Calculations on the reaction CH3CCHCCH3* → CH3CCHCCH2* + H* on Al-terminated RuAl(100) with rev-vdW-DF2 (remark: this method missed its lab check) yield a reaction barrier measured from the adsorbed reactant of 1.24 eV.
Calculations on PCl3 adsorbed on dried non-crystalline SiO2 featuring exposed, strained Si sites and free OH groups at an areal density of 1.4 nm⁻² (1.45 nm² supercell, gas pressure 10 Pa) with transition-state theory on rev-vdW-DF2//r²SCAN+rVV10 (remark: not checked against measurements; one patch of a glass that a learned potential made; the slab has a lower form) yield a log10 θ_mol,eq (fractional, non-reactive) at 250 °C of -7.7.
With transition-state theory on ωB97M(2)//PBE0-D3(BJ) with Lindemann falloff, we obtain for the gas-phase reaction cyclo[C(CH2CH3)(SiI3)CHCHCHCH] → cyclo[C(CHCH3)CHCHCHCH] + SiHI3 (remark: the same calculation in ωB97M-V missed its lab check on main-group rates) a log10 of the rate constant in s⁻¹ at 300 °C in 100 Pa of N2 of -14.0.
Calculations on the SiH2(NH2)–NHSiH3 + H3PO4 reaction in water (Si–N cleavage, cluster model of H-rich nitride or polysilazane) (3 additional explicit H₂O, etchant at 1 mol L⁻¹, associative reaction path) with r²SCAN-D4/SMD//B3LYP-D4 (remark: this method missed its lab check) yield a ΔGRC relative to isolated reactants (T = 25 °C) of -7.9 kJ mol⁻¹, a ΔG of TS1 for Si-O bond formation at 25 °C with respect to the separate reactants of 4.0 kJ mol⁻¹, a relative Gibbs energy of intermediate 1 (adduct, 25 °C, separated reactants = 0) of -38.7 kJ mol⁻¹, a Gibbs free energy change from the isolated reactants to the second transition state (involving 2 H transfers) at 25 °C of -14.6 kJ mol⁻¹, a ΔG(IM2) relative to isolated reactants (adduct, T = 25 °C) of -42.2 kJ mol⁻¹ and a Gibbs free energy of the product complex relative to the separated reactants at 25 °C of -70.8 kJ mol⁻¹.
With RPBE, we obtain for an O vacancy near the interface of amorphous HfO2 on amorphous InGaZn4O7 (0.2 Å into the amorphous HfO2 from interface 1, total charge 0, reaction: the O vacancy + H2 → 2 H on its cations) (remark: one path at one site in one model; not checked against measurements) a reaction energy of -1.22 eV.
Calculations on the gas-phase ion-pair formation e⁻ + Si(NH2)(OMe) → Si(NH2)⁺ + OCH3⁻ + e⁻ with CCSD(T)//ωB97X-D3(BJ) (remark: not checked against measurements) yield a thermodynamic threshold energy at 0 K of 9.93 eV.
With transition-state theory on r²SCAN+rVV10, we obtain for the reaction [C2H3O2]* + HfCl4 → Cl* + [C2H3O2]HfCl3* at a full inhibitor layer of acetic acid (bound by AcOH + OH* → C2H3O2* + H2O; 5.7 per nm²), less one molecule per cell, on wurtzite CoO(0001) with 5.7 bridging OH per nm² (a model of cobalt's native oxide) (1.40 nm² cell, gas at 10 Pa) (remark: not checked against measurements; from a constrained structure, not a true saddle; other bonds change too; the constraint may raise the top; the product can fall back, so it assumes a further step that takes 1 s; with estimated vibrations) a log10 of the site-normalized net reaction rate in s⁻¹ at 150 °C, with competing channels neglected of -5.6, a log10 of the site-normalized net reaction rate in s⁻¹ at 250 °C, with competing channels neglected of -2.1 and a log10 of the site-normalized net reaction rate in s⁻¹ at 350 °C, with competing channels neglected of -0.9.
Calculations on the Mg_Zn-Va_Zn associate in zinc oxide (ZnO) (charge +1, spin 3/2, about Cs symmetry, nucleus: O with 2 Zn at 1.91 Å and 1 Mg at 1.92 Å, 3.44 Å from the atom with the most spin) with HSE yield a Np↑ − Np↓ in the atom's PAW sphere of 0.114 electrons.
Calculations on rocksalt scandium bismuthide [#225] (r2SCAN-optimized geometry) with LAK (remark: without dispersion, so weakly bound layers or chains may lie too far apart) yield an average carrier speed at the Fermi level of 6.85 ×10⁵ m/s.
With RPBE, we obtain for Si substituting for Al at the coincidence interface of Al3Sc(111) with N-terminated TiN(111) (one solute atom per 0.87 nm², matched at 1:4 surface cells, rotated by 0°, TiN strained by -3.4% and -3.4%) (remark: the same calculation in r2SCAN missed its lab check; an idealized interface, with no sites tried inside the TiN; the conductor would break within itself first) a Δ(2γ_int) per solute atom in the Rice-Wang model, solute on the Al3Sc fracture surface (negative = embrittling) of -0.36 eV.
With optB88-vdW//rev-vdW-DF2, we obtain for Rh(C2H4)2Cp adsorbed on Rh(111) precovered with 10.2 O per nm² (periodic surface cell of 1.57 square nanometres) (remark: the same calculation in rev-vdW-DF2 missed its lab check on clean surfaces; it binds differently on the clean surface) an adsorption energy penalty vs. the clean surface (positive = weaker binding) of -0.07 eV.
With transition-state theory on PBE0-D3(BJ), we obtain for the gas-phase reaction Ag(NMe2) → AgH + MeN=CH2 (remark: not checked against measurements) a log10 of the first-order rate coefficient at the high-pressure limit, in s⁻¹, at 200 °C of -2.9, a log10 of the first-order rate coefficient at the high-pressure limit, in s⁻¹, at 300 °C of 0.0 and a log10 of the first-order rate coefficient at the high-pressure limit, in s⁻¹, at 400 °C of 2.0.
With optB88-vdW//rev-vdW-DF2, we obtain for CH3I adsorbed on Al3Sc(111) exposing both Al and Sc atoms (remark: the same calculation in rev-vdW-DF2 missed its lab check) an E_ads (negative if bound) of -0.81 eV and a ΔEf (vs. CH4(g), HI(g), H2(g)) of -0.18 eV.
With ωB97M-V//ωB97X-D3(BJ), we obtain for the gas-phase fragmentation of SF5Cl⁺ to Cl⁺ and neutral SF5 (remark: not checked against measurements) an energy change on dissociation at 0 K of 3.65 eV.
With ωB97M-V//r²SCAN+rVV10, we obtain for GaEt3 adsorbed on fluorinated α-Al2O3(0001), with 15.3 bridging F per nm² (intact molecule, surface coverage 0.73 nm^-2) (remark: not checked against measurements) an adsorption energy E_ads (negative = exothermic) of -0.63 eV.
Calculations on the point defect H_F in rhombohedral yttrium oxyfluoride [#166] with r²SCAN with HSE06 band edges yield a most positive stable charge state of 2 e.
Calculations on a 180° domain wall on the (010) plane of Pca2_1 HfO2 (reversed tetragonal pattern, in-register polar layers, locally Pbca, under +1% biaxial strain across the polar axis) with r²SCAN+rVV10 yield a mean Hf bond length inside a domain of 2.153 Å, a mean Hf bond length at the domain wall of 2.151 Å and a mean Hf bond length at the transition state for domain-wall motion of 2.181 Å.
With HSE, we obtain for the point defect Hg_Si in 4H-silicon carbide (at the h site of Si, total magnetic moment 3 μ_B for q = +1 and 2 μ_B for q = 0) (remark: such barriers missed their lab check, and real ones can be far lower) a classical activation energy for hole capture at charge 0, from the CC diagram of 0.08 eV and a Marcus hole-capture barrier, q = 0 of 0.06 eV.
Calculations on the reaction Ru(EtCp)2 → Ru(EtCp)* + EtCp* (Ru(EtCp)2 = bis(ethylcyclopentadienyl)ruthenium) at a full inhibitor layer of 1-octanethiol (bound by OctSH → C8H17S* + ½ H2; 6.1 per nm²), less one molecule per cell, on bare Cu(111) (1.48 nm² cell) with optB88-vdW//r²SCAN+rVV10 (remark: not checked against measurements; from a constrained structure, not a true saddle; the inhibitors move aside, over an unknown barrier) yield a transition-state energy referenced to the reactants at infinite separation of 5.45 eV, an activation barrier relative to the adsorbed state of 6.33 eV and a TS energy on the inhibited surface relative to that on the uninhibited surface, each at its best site of 5.68 eV.
Calculations on Mg-doped rutile TiO2 (1 Mg on Ti sites and 1 on interstitial sites per 8 f.u.) (configuration: lowest energy found, geometry: stress-free, space group: P1, axes: ideal rutile with a ≤ b, single domain, 0 K, fixed strain) with r²SCAN+rVV10 with PBEsol's Born charges and ε∞ (remark: this method missed its lab check; undoped rutile TiO2 comes out much too soft) yield a ⟨εs⟩ of 40.8, a zero-frequency relative permittivity along a of 29.7, a static κ along the b axis of 31.3 and a static relative permittivity along the c axis of 61.5.
With ωB97M-V//r²SCAN+rVV10, we obtain for methanesulfonic acid adsorbed on amorphous Si3N4, surface groups: 4.3 NH2/nm² + 4.3 NH/nm² (1.16 nm² periodic slab model) (remark: not checked against measurements; one patch of a glass that a learned potential made; the slab has a lower form) a molecular ΔE_ads (negative for binding) of -1.03 eV.
With PBEsol (partly with r²SCAN force constants) + T-matrix and Boltzmann transport, we obtain for the point defect Nb_Mg in magnesium oxide (MgO) (net charge +3 per defect, number density 1 x 10^20/cm^3, scattering by free charge carriers excluded) (remark: the same calculation in r2SCAN missed its lab check on dopants that give free carriers; the defect's scattering is probably a little low) an average defect scattering rate of 2 THz phonons from the force-constant difference alone of 0.67 ns⁻¹, an average defect scattering rate of 3 THz phonons from the force-constant difference alone of 2.9 ns⁻¹, an average defect scattering rate of 4 THz phonons from the force-constant difference alone of 7.3 ns⁻¹, an average defect scattering rate of 6 THz phonons from the force-constant difference alone of 81 ns⁻¹, an average defect scattering rate of 8 THz phonons from the force-constant difference alone of 160 ns⁻¹ and an average defect scattering rate of 12 THz phonons from the force-constant difference alone of 240 ns⁻¹.
With rev-vdW-DF2//r²SCAN+rVV10, we obtain for the etch step *NiCl + *Cl → NiCl2(g) (the Ni is an adatom, and takes Cl from the terrace) on NiAl(110) with 1.1 Cl per nm² on its terrace (0.92 nm² cell) (remark: not checked against measurements; the saddle may be that of another motion) an activation energy of 0.10 eV.
Calculations on an O atom (bonded to 3 In and 1 Zn at 2.07 to 2.25 Å) in low-density a-InGaZnO4 model with ρ = 5.24 g·cm⁻³ (undefected host, quenched structure no. 3) with HSE06 on r²SCAN geometries (remark: such values missed their lab check; a learned potential made the glass) yield a ¹⁷O C_Q of -3.18 MHz.